With DFT-HSE06, we obtain for W on Hf's site next to a vacancy of O in monoclinic HfO2 in P21/c (charge 0, spin 1, on the O site with 4 Hf at a mean 2.20 Å, about C1 symmetry, nucleus: Hf with 7 O at 2.04 to 2.27 Å, 3.33 Å from the atom with the most spin) (remark: hardly checked against measurements for such a metal; the isotropic part lacks core polarization) a ¹⁷⁷Hf HFC principal value Aii (lowest in magnitude) of 5.58 MHz, a ¹⁷⁷Hf A-tensor eigenvalue of intermediate magnitude of 5.99 MHz and a largest-magnitude principal value of the ¹⁷⁷Hf hyperfine tensor of 6.59 MHz.